Computed values

an isolated pair of neutral V and Br atoms (lowest electronic state found, head-on collision, by centre-of-mass energy) was studied in scalar-relativistic ωB97M-V (remark: not checked against measurements), where its r_min(E = 1 eV) equals 1.766 angstrom, its r_min(E = 3 eV) equals 1.690 angstrom, its r_min(E = 10 eV) equals 1.526 angstrom, its r_min(E = 30 eV) equals 1.309 angstrom, its r_min(E = 100 eV) equals 1.037 angstrom and its r_min(E = 300 eV) equals 0.796 angstrom. Within scalar-relativistic r2SCAN, an isolated pair of neutral Fe and Xe atoms (lowest electronic state found, spin-unrestricted) is found to have an expectation value of the total spin-squared operator S² at r = 2.2 Å of 6.02, an expectation value of the total spin-squared operator S² at r = 2.4 Å of 6.02, an expectation value of the total spin-squared operator S² at r = 2.6 Å of 6.02, an expectation value of the total spin-squared operator S² at r = 2.8 Å of 6.02, an expectation value of the total spin-squared operator S² at r = 3 Å of 6.02 and an expectation value of the total spin-squared operator S² at r = 3.25 Å of 6.02. Antisite disorder in AuAl2 in Fm-3m (long-range order parameter 0.74, where 1 is ordered and 0 random, atoms at rest, averaged over directions) was studied in r2SCAN + Kubo-Greenwood on PBEsol geometries (remark: not checked against measurements; spin-orbit coupling, which is left out, would probably raise it), where its electrical resistivity in the T → 0 limit equals 29.4 μΩ-cm. electron-impact dissociative attachment of CHFClBr gas forming CHFBr and Cl⁻ was studied in B2GP-PLYP-D3(BJ)//ωB97X-D3(BJ) (remark: not checked against measurements), where its thermodynamic threshold (T = 0 K) equals -0.17 eV. orthorhombic Ni2 Sn1 Y2 in Immm, #71 (structure optimized with r2SCAN, axes chosen so that c > b > a) was studied in PBEsol + Boltzmann transport with a constant mean free path (remark: the same calculation in r2SCAN missed its lab check; a component's sign depends on the scattering that is assumed), where its low-field Hall coefficient R0 for H ∥ a at T = 295 K equals -2.13 ×10⁻¹⁰ m³/C, its normal Hall coefficient at 295 K (low field along b, negative for n-type conduction) equals -2.90 ×10⁻¹⁰ m³/C, its low-field ordinary RH (295 K, H ∥ c) equals -0.620 ×10⁻¹⁰ m³/C and its direction-averaged initial slope dρ_H/dB of the ordinary Hall resistivity at 295 K (negative if electron-like) equals -1.88 ×10⁻¹⁰ m³/C. Within r2SCAN+rVV10 on rev-vdW-DF2 geometries, an ordered monolayer of the carboxylic acid C3H6O2 (R-COOH → RCOO* + H*, R = ethyl, H* on a surface anion) on bare anatase TiO2(101) (remark: not checked against measurements; a small difference, which magnifies errors) is found to have a ΔE per added molecule (2.58 → 3.45 molecules/nm², ΔE < 0 favorable) of -1.5 eV. Within transition-state theory on ωB97M-V//r2SCAN+rVV10, the reaction Si-H* + SiCl4 → Si-SiCl3* + HCl (ligand exchange on a hydrogen-ended surface) on Si(100) (2×1) surface with two H per dimer, one on each dimer atom (1.18 nm² surface cell) (remark: not checked against measurements) is found to have a common logarithm of the rate constant in s⁻¹ for the adsorbed reactant to cross the barrier at 300 °C of -5.9 and a common logarithm of the rate constant in s⁻¹ for the adsorbed reactant to cross the barrier at 400 °C of -3.1. A surface O atom (bonded to N of the adsorbate; 0.3 Å above the adsorbate-free surface's top heavy atom) beside reacted NF3 (split into FNO (with O from the slab, with no bond to the surface) and 2 × F (on Si)) on amorphous SiO2 with 4.1 OH per nm² (coverage 0.69 per nm²) was studied in HSE06 ΔSCF on r2SCAN+rVV10 geometries (remark: its lab check passed, but had no case like this; one small patch, and a learned potential made the glass; the surface is metastable, as it has a lower form; other products may be lower; less sure, as electrons probably drifted into a level that the hole pulls down), where its BE(O 1s) relative to E_vac of the surface prior to adsorption (single-line experimental calibration) equals 543.03 eV and its XPS chemical shift of O 1s from the substrate component equals 4.86 eV.